When rhombohedral V4TiC5 in R-3m is calculated with PET-MAD-S 1.6 (machine-learned potential), the volume per atom is 9.2 Å^3/atom.

We ran r²SCAN on U2Ru3Al in P63/mmc and found that its lowest zone-center optical phonon frequency (negative if imaginary) is -52.12 cm^-1.

When monoclinic MnAu8Cu2 in C2/m (under biaxial strain of +0.75% in the (100) plane) is calculated with PBEsol+DMFT, the maximum dynamically screened moment of a d shell in the paramagnetic state is 3.856 Bohr magnetons and the instantaneous d-shell moment (maximum over sites) is 3.943 Bohr magnetons.

We ran HSE06+D3(BJ) on C12H8N2Te4 in P-1 and found that its volume per atom is 12.5 Å^3/atom.

When monoclinic Fe4PtPd3 in C2/m is calculated with PBEsol, the net magnetic moment μ is 1.62 μ_B/atom.

When tetragonal LaRuGa3 in I4mm is calculated with PET-OMat-S (machine-learned potential), the bulk modulus B0 is 72 GPa.

When SrSb2Co2O7 in C2 is calculated with PBE+U, the volume per atom is 17.4 Å^3/atom.

We ran PBEsol on Sc6FeAg2 in Amm2 (+1.6% biaxial strain in the (010) plane) and found that its density of states within about 0.2 eV of the Fermi energy is 1.683 states/eV per atom, its elastic strain energy is 2.154 meV atom⁻¹ and its average in-plane normal stress (+ tensile, − compressive) is 0.584 GPa.